Computed values

Compound, Symmetry, System, Theory, Result
TiWC, P3m1, -, LDA, "density of states within about 0.2 eV of the Fermi level 0.375 states/eV per atom; mean Fermi velocity 2.196 10⁵ m/s; Drude plasma energy (mean over directions) 1.726 eV; Drude plasma energy (in the basal plane) 1.608 eV; Drude plasma energy (along c) 1.941 eV; resistivity times mean free path, ρλ (mean over directions) 43.21 10⁻¹⁶ Ω m²"
TiRu2Al intermetallic, P4/mmm, -, r²SCAN, density of states within about 0.2 eV of the Fermi level 0.573 states/eV per atom; mean Fermi velocity 4.342 10⁵ m/s
Hf2AlNbN4 (hafnium aluminum niobium nitride), I-4m2, -, vdW-DF2, density of states within about 0.2 eV of the Fermi level 0.234 states/eV per atom
titanium aluminide, Pnma, on the lattice of TiSi, GGA-PBEsol, density of states within about 0.2 eV of the Fermi level 0.829 states/eV per atom